With rev-vdW-DF2, we obtain for the decomposition of WOF4* to WF4* + O* over silicon-terminated tetragonal WSi2(112) with preadsorbed chlorine (6.4 atoms/nm²) (1.24 nm² cell) (remark: the layer has a lower arrangement that the search missed; the saddle has no imaginary mode on a rigid slab; the surface itself rearranges; may include a further rebuilding of the surface) a W-O distance in the transition state (breaking bond) of 2.31 Å, a net Bader charge on the adsorbate in the transition state of -1.49 e and a zero-point correction to the forward barrier of -0.02 eV.